We ran r2SCAN+rVV10 on Zn₄P₆ON₁₂ (I-43m) and found that its total magnetic moment per atom is 0.00 μ_B/atom.